{"compound": "TaW2ReSe8", "space_group": "Pmm2", "system": "+1.6% uniaxial strain along [001], other dimensions held", "method": "PBE+D3(BJ)", "computed VBM–CBM gap [eV]": 0.00}
{"compound": "Mg2ClBr3", "system": "sheet", "method": "r²SCAN", "computed VBM–CBM gap [eV]": 5.71}
{"compound": "orthorhombic NbHfZrN3", "space_group": "Imm2, no. 44", "method": "PBE", "computed VBM–CBM gap [eV]": 0.00}
{"compound": "SnGeSiN4", "space_group": "Pm", "method": "HSE06@PBE", "computed VBM–CBM gap [eV]": 2.83}
{"compound": "monoclinic Ni2PdPtSi4", "space_group": "Pm, no. 6", "system": "-2.4% (010) biaxial strain", "method": "RPBE", "computed VBM–CBM gap [eV]": 0.00}
{"compound": "tetragonal Zn2SSe", "space_group": "P-4m2, no. 115", "system": "+1% (001) biaxial strain", "method": "LDA (VWN)", "computed VBM–CBM gap [eV]": 1.21}
{"compound": "monoclinic HgCd6PbSe8", "space_group": "Pm, no. 6", "system": "+1% (001) biaxial strain", "method": "PBE", "computed VBM–CBM gap [eV]": 0.26}
{"compound": "monoclinic CdPbS2O6", "space_group": "Pm, no. 6", "system": "+3% strain along [001], no Poisson relaxation", "method": "LDA", "computed VBM–CBM gap [eV]": 2.72}